When Cs2Pt (P4/nmm) is calculated with r²SCAN+rVV10, the mean atomic volume is 39.2 Å³/atom.
When MgRuRhSb (P4/nmm) is calculated with r²SCAN+rVV10, the mean atomic volume is 15.3 Å³/atom.
We ran r²SCAN+rVV10 on CsRbCl2 (Pmma) and found that its mean atomic volume is 31.8 Å³/atom.
When Na4Al3BS8 (C2) is calculated with r²SCAN+rVV10, the mean atomic volume is 20.5 Å³/atom.
When Li2NiGe (F-43m) is calculated with DFT (PBEsol), the mean atomic volume is 11.9 Å³/atom.
When In2GeP2 (R3m) is calculated with DFT (r2SCAN), the mean atomic volume is 25.3 Å³/atom.
When TaNbO3Cl4 (P1) is calculated with r²SCAN+D4, the mean atomic volume is 22.1 Å³/atom.
When CsCd4P3 (P4/mmm) is calculated with DFT (r2SCAN), the mean atomic volume is 26.4 Å³/atom.